DFT results

amorphous H50C35Si15 at 1.864 g/cm³ by r2SCAN+rVV10 (remark: a learned potential made the glass) -> Young's modulus 86.7 GPa, avg. bond length 1.815 Å, formation energy per atom -0.0451 eV/atom, hydrostatic pressure 3.2 GPa
amorphous C₇₀H₁₁Si₁₉ (2.460 g/cm3) by r2SCAN+rVV10 (remark: a learned potential made the glass) -> Young's modulus 226 GPa, mean coordination number (MCN) 3.48, avg. bond length 1.676 Å, formation energy per atom 0.413 eV/atom, hydrostatic pressure 3.0 GPa
amorphous C₄₆N₃₁Si₂₃ (3.236 g/cm3) by r2SCAN+rVV10 (remark: a learned potential made the glass) -> Young's modulus 369 GPa, mean coordination number (MCN) 3.45, avg. bond length 1.621 Å, formation energy per atom -0.137 eV/atom, hydrostatic pressure 17 GPa
amorphous C₉₅H₅ (3.050 g/cm3) by r2SCAN+rVV10 (remark: a learned potential made the glass) -> Young's modulus 694 GPa, mean coordination number (MCN) 3.72, avg. bond length 1.520 Å, formation energy per atom 0.560 eV/atom, hydrostatic pressure 9.1 GPa
amorphous B₃₅C₅₆N₉ (at.%, 2.720 g/cm3) by r2SCAN+rVV10 (remark: a learned potential made the glass) -> Young's modulus 406 GPa, mean coordination number (MCN) 3.66, avg. bond length 1.559 Å, formation energy per atom 0.244 eV/atom, hydrostatic pressure 5.6 GPa
amorphous B₂₀C₂₇H₃₅N₁₈ (2.820 g/cm3) by r2SCAN+rVV10 (remark: a learned potential made the glass) -> Young's modulus 450 GPa, mean coordination number (MCN) 3.86, avg. bond length 1.516 Å, formation energy per atom 0.0514 eV/atom, hydrostatic pressure 45 GPa
amorphous H38N32Si16B14 at 2.545 g/cm³ by r2SCAN+rVV10 (remark: a learned potential made the glass) -> Young's modulus 188 GPa, avg. bond length 1.661 Å, formation energy per atom -0.554 eV/atom, hydrostatic pressure 11 GPa
amorphous As₅Te₅₀S₄₅ (at.%) by r2SCAN+rVV10 (remark: a learned potential made the glass) -> Young's modulus 15.5 GPa, mean coordination number (MCN) 2.16, formation energy per atom 0.115 eV/atom
amorphous C₇₈H₂₂ (1.854 g/cm3) by r2SCAN+rVV10 (remark: a learned potential made the glass) -> Young's modulus 140 GPa, mean coordination number (MCN) 3.13, avg. bond length 1.435 Å, formation energy per atom 0.348 eV/atom, hydrostatic pressure 1.0 GPa